Calculated properties

- wurtzite AlN [P6$_{3}$mc, hexagonal], Mo at the Al position: G0W0 from r2SCAN + r2SCAN relaxation energies (remark: less sure for a partly filled d or f shell; an unsure finite-size correction; the host's gap may be too narrow; not converged with the cell's size; not checked against measurements) trap level E$_{t}$ − E$_{v}$ (+3/+2) 1.36 eV
- c-Si, S on a lattice site: HSE trap level E$_{t}$ − E$_{v}$ (+2/+1) 0.46 eV, trap depth E$_{c}$ − E$_{t}$ (+2/+1) 0.68 eV, trap level E$_{t}$ − E$_{v}$ (+1/0) 0.84 eV, trap depth E$_{c}$ − E$_{t}$ (+1/0) 0.30 eV [measured: Si (Fd-3m): defect level below the conduction band = 0.32 eV (for S, substitutional double donor, first ionization (0/+)), defect level below the conduction band = 613.5 meV (for S, double donor, singly ionised centre (+/2+), isolated, ground state 1s(A1)), defect level below the conduction band = 0.37 eV (for S, 300 K, donor), defect level below the conduction band = 0.11 eV (single crystal, for S, donor, neutral S center, infrared absorption)]